Formula  Space group  Theory  Remark  Energy of mixing from VCu3 and VPd3 in the P4/mmm structure [meV/atom]
VCuPd₂  P4/mmm  vdW-DF3-opt2  doubtful: the cell and its end members may not have kept one structure  -73.29